Calculated properties

At the SevenNet-l3i5 (machine-learned potential) level, Pd₃GaBiS₂ (R3̄m) (+3% biaxial strain in the (10-10) plane) shows a volume of 19.7 Å³ per atom.